First-principles data

a mean-field microkinetic model on r2SCAN+rVV10//rev-vdW-DF2 (worse than guessing on published processes) gives thermal ALD of Ni2Si on Ni-terminated δ-Ni2Si(100) (axes b < a < c) from Ni(EtCp)2, then Si3H8 (doses: 10 Pa for 2 s then 100 Pa for 10 s, with 5 s purges) (remark: this model missed its lab check; growth from the precursor alone may be false; the model has no sink for the precursor's carbon, so any that stays limits growth; saturation is unsure, as dense layers rebuild the surface; no growth of Ni2Si, with solid C favoured; that may be false, as this functional puts deposition too far uphill) a net per-cycle Ni growth at 100 °C of 0.00 atoms/nm², a net per-cycle Si growth at 100 °C of 0.00 atoms/nm², a net per-cycle Ni growth at 300 °C of 0.0069 atoms/nm², a net per-cycle Si growth at 300 °C of 0.014 atoms/nm², a net per-cycle Ni growth at 400 °C of 0.00 atoms/nm² and a net per-cycle Si growth at 400 °C of 0.00 atoms/nm².
a mean-field microkinetic model on rev-vdW-DF2 (worse than guessing on published processes) predicts that thermal ALD of NiSi on Ni/Si-terminated NiSi(111) from Ni(CH2CHCH2)2, then SiH4, then H2 (doses: 10 Pa for 2 s then 100 Pa for 10 s then 100 Pa for 10 s, with 5 s purges) (remark: this model missed its lab check; growth from the precursor alone may be false; the model has no sink for the precursor's carbon, so any that stays limits growth; self-limited growth, off the film's composition, with solid C favoured) has a net per-cycle Ni growth at 300 °C of 3.1 atoms/nm² and a net per-cycle Si growth at 300 °C of 6.1 atoms/nm².